{"formula": "Y6MoO12", "sg": "R-3", "xc": "r²SCAN", "volume [Å³/atom]": 13.5}
{"formula": "MgMn2Sb2", "sg": "P-3m1", "xc": "HSE", "computed band gap [eV]": 0.98}